First-principles data

Within r²SCAN, Zr2Ti (I4/mmm) (using the HfZr2 cell parameters) is found to have an ab-plane ρ × λ of 7.103 10⁻¹⁶ Ω m² and an out-of-plane (c-axis) ρλ product of 12.25 10⁻¹⁶ Ω m².
InTi3 (I4/mmm) was studied in GGA-PBEsol, where its ab-plane ρ × λ equals 11.10 10⁻¹⁶ Ω m².
RuMoBaAs2 (I-4m2) was studied in GGA-PBEsol, where its ab-plane ρ × λ equals 11.91 10⁻¹⁶ Ω m², its out-of-plane (c-axis) ρλ product equals 66.57 10⁻¹⁶ Ω m², its Poisson's ratio from the Hill-averaged bulk and shear moduli equals 0.376, its polycrystalline P-wave velocity equals 3.896 km/s, its speed of sound (shear waves, polycrystal) equals 1.740 km/s and its elastic Debye temperature θ_D equals 210.9 K.
Within GGA-PBEsol, GaHf2N (R3m) (at p = 10 GPa) is found to have an ab-plane ρ × λ of 13.50 10⁻¹⁶ Ω m² and an out-of-plane (c-axis) ρλ product of 21.05 10⁻¹⁶ Ω m².